At the PBEsol level, the point defect Mg(Ga)⁰ in hexagonal MgGa3 (P6_3/mmc, hexagonal) (magnesium-rich, 24 atoms/cell) (remark: doubtful) shows an E_f of -0.3 eV.

According to SevenNet-l3i5+D3(BJ) (machine-learned potential), the point defect Vac(Sc)⁰ in orthorhombic ScInGaN3 (Imm2, orthorhombic) (-2.4% equibiaxial strain parallel to (001) ({001} of the underlying tetragonal lattice), 30-atom simulation cell, pure elements as reservoirs) has an E_f of 9.4 eV.

According to optB88-vdW, a neutral La-on-Al antisite in MgLaAuAl (F-43m) (32-atom cell, from the pure elements) (remark: doubtful: it includes the strain energy of another functional's geometry) has an E_f of 1.1 eV.

At the PBE level, the point defect Si(Nb)⁰ in orthorhombic YNbSi4 (Amm2, orthorhombic) (relative to the pure elements, supercell of 30 atoms) shows an E_f of 3.4 eV.

According to MACE-MPA-0 (machine-learned potential), a neutral Si vacancy in HfTiGe2Si2 (F222) (36-atom cell, from the pure elements) has an E_f of 1.6 eV.

At the PBE level, the point defect Vac(Pb)⁰ in orthorhombic PbSnSSe (Pmm2, orthorhombic) (relative to the pure elements, supercell of 32 atoms) (remark: doubtful) shows an E_f of 1.8 eV.

According to rSCAN, the point defect H(i)⁰ in α-Zr (P6_3/mmc, hexagonal) (relative to the pure elements, supercell of 36 atoms) (remark: doubtful: it includes the strain energy of another functional's geometry) has an E_f of -0.5 eV.

At the PBEsol level, the point defect Vac(O)⁰ (3-fold site) in monoclinic ZrO2 (zirconium-rich, 24 atoms/cell) shows an E_f of 1.0 eV.